α-cristobalite SiO2(101) with 4.9 × 10¹⁴ Cl atoms/cm², recoil ejection of SiCl from the surface, single 39.05 eV recoil event, entire SiCl fragment knocked perpendicularly away from the surface, initially held by 3 Si–O bonds with its Si atom 1.88 Å lower than the highest atom, lateral cell area 1.63 nm², 0 K; r²SCAN molecular dynamics; maximum retarding force on the recoiling SiCl fragment 11.92 eV/Å; Δz(SiCl) at peak force 0.960 Å; off-normal angle of the SiCl trajectory as it gets clear of the surface 8 degrees; surface-parallel component of the SiCl translational energy at escape 0.34 eV; kinetic energy of the SiCl group about its centre of mass as it comes free 0.19 eV; instantaneous kinetic energy of the substrate atoms as the SiCl breaks clear 1.01 eV